First-principles data

potassium strontium chromium oxide (K2SrCr2O8) [R-3m, no. 166] | HSE | calculated Eg: 4.29 eV
RbTbZnTe3 [Cmcm] | r²SCAN | average volume per atom: 35.1 Å³ per atom
chromium osmium oxide (Cr3OsO8) [C2/m, no. 12] | r²SCAN | formation energy per atom: -1.95 eV/atom
lithium manganese chromium fluoride (LiMnCrF6) [Immm, no. 71] | GGA-PBE | energy relative to the most stable decomposition products: 31 meV per atom
Zr6RuZn2 [P-62m] | r²SCAN | ρ: 7.11 g/cm^3 | energy relative to the most stable decomposition products: 56 meV per atom | cohesive energy Ec: 5.07 eV/atom | N(EF): 1.28 per eV per atom
BaMnSi2O6 [Pmn21, no. 31] | r²SCAN+U | formation energy per atom: -2.96 eV/atom
Li2Hg3S4 [P-1] | PBEsol, on the structure from r²SCAN+rVV10, of the electrons alone | PBEsol refractive index: 2.623 | birefringence at the GGA-PBEsol level: 0.539
EuSiF6 [R-3m, no. 166] | r²SCAN+rVV10 (remark: the magnetic order is undecided) | magnetic moment per atom: 0.88 μB per atom
yttrium niobium rhenium nitride (Y2NbReN6) [P21, no. 4] | r²SCAN | ρ: 7.34 g/cm^3 | energy relative to the most stable decomposition products: 30 meV per atom | cohesive energy Ec: 6.22 eV/atom
lithium rhodium hydride (Li3Rh2H9) [P-3m1, no. 164] | r²SCAN | magnetic moment per atom: 0.00 μB per atom
Mn2Fe4Ir3Pt3 [P4/mmm] | GGA-PBE | ρ: 14.98 g/cm^3 | energy relative to the most stable decomposition products: 9 meV per atom | cohesive energy Ec: 5.75 eV/atom | N(EF): 0.63 per eV per atom
yttrium magnesium hafnium sulfide (Y2MgHfS6) [P21/c, no. 14] | r²SCAN | average volume per atom: 21.1 Å³ per atom
tungsten osmium boride (W2OsB2) [Pnnm, no. 58] | r²SCAN | ρ: 17.25 g/cm^3 | energy relative to the most stable decomposition products: 33 meV per atom | cohesive energy Ec: 7.56 eV/atom | N(EF): 0.48 per eV per atom
Co2Ir7Al10 [R-3m] | r²SCAN | average volume per atom: 13.4 Å³ per atom
lanthanum neptunium nitride (LaNpN3) [Imma, no. 74] | r²SCAN | formation energy per atom: -1.55 eV/atom
barium copper selenide (BaCu2Se2) [I4/mmm, no. 139] | r²SCAN | ρ: 6.52 g/cm^3 | energy relative to the most stable decomposition products: 28 meV per atom | cohesive energy Ec: 4.00 eV/atom
potassium lithium sulfide (KLi2S2) [I4/mmm, no. 139] | GGA-PBE | ρ: 1.96 g/cm^3 | energy relative to the most stable decomposition products: 157 meV per atom | cohesive energy Ec: 3.08 eV/atom
Cu3Mg4ZrO12 [Im-3] | r²SCAN | ρ: 4.77 g/cm^3 | energy relative to the most stable decomposition products: 276 meV per atom | cohesive energy Ec: 4.63 eV/atom
RbGaGe2S6 [P1, no. 1] | r²SCAN+rVV10 | formation energy per atom: -0.79 eV/atom
lithium copper iron oxide (LiCuFe2O4) [Pm, no. 6] | r²SCAN+U | average volume per atom: 11.3 Å³ per atom
niobium rhodium boride (Nb2Rh6B) [P4/mmm, no. 123] | r²SCAN | formation energy per atom: -0.50 eV/atom
cesium palladium fluoride (Cs2PdF5) [P4/mmm, no. 123] | HSE | average volume per atom: 22.9 Å³ per atom
Li-Pt-Al compound LiPt2Al [I4/mmm, no. 139] | r²SCAN | ρ: 13.20 g/cm^3 | cohesive energy Ec: 5.15 eV/atom | N(EF): 0.167 per eV per atom
Cs2AgFeF6 [Fm-3m] | r²SCAN | ρ: 5.23 g/cm^3 | energy relative to the most stable decomposition products: -32 meV per atom | cohesive energy Ec: 4.00 eV/atom